Computed values

- Cs2Mo3As3 in P-6m2, No. 187: r2SCAN+rVV10 reflectivity at 450 nm 42 %, reflectivity at 550 nm 41 %, reflectivity at 633 nm 41 %, reflectivity at 650 nm 39 %
- ZrRhPd in Cmmm: DFT-r2SCAN reflectivity at 450 nm 55 %, reflectivity at 550 nm 53 %, reflectivity at 633 nm 54 %, reflectivity at 650 nm 54 %